Calculated properties

Crystal  Space group  Functional  Flat-lens zone efficiency at λ = 532 nm [%]
Cs$_2$In$_2$Te$_6$O$_{16}$  P-1  Meep, on r2SCAN with the gap of HSE06  23.3